## FrRbCuAgTe$_2$ (#12)
r²SCAN results
formation energy: -0.71 eV per atom